[HSE06 hybrid DFT] monoclinic HfO2, pair made of hafnium-site tungsten and hafnium-site silicon (W_Hf–Si_Hf), total magnetic moment 2 μB for q = -2 and 1 μB for q = -3, metastable configuration at q = -2 (remark: the pair isn't bound at some charges; the host also self-traps holes; such energies were too low in their lab check): vertical emission energy for radiative hole capture at charge state -3 = 4.63 eV
[HISS] monoclinic Ga2O3, gallium-site rhenium (Re_Ga), gallium site having 6 oxygen neighbours, mean distance 2.00 Å, excess of spin-up over spin-down worth 0 μB at charge +4 and 1 μB at charge +3, charge +4 relaxed to a metastable form (remark: such values missed their lab check): vertical luminescence energy for conduction-band electron capture, initial defect charge +4 = 3.34 eV
[HISS] diamond cubic Si (Fd-3m), Pt on Si's site next to Te on Si's site, net spin 0 μB at charge +2 and 1 μB at charge +1 (remark: such values missed their lab check): vertical luminescence energy for conduction-band electron capture, initial defect charge +2 = 0.92 eV, vertical photoionization energy for electron emission from charge state +1 = 1.23 eV, vertical emission energy for radiative hole capture at charge state +1 = 0.19 eV, vertical absorption energy for exciting a valence band electron to the defect at charge +2 = 0.50 eV
[DD-r2SCAN] anatase TiO2 (I41/amd), Fe on Ti's site, net spin 5 μB at charge -1 and 4 μB at charge -2 (remark: the host also self-traps holes; such values missed their lab check): vertical emission energy for radiative hole capture at charge state -2 = 3.27 eV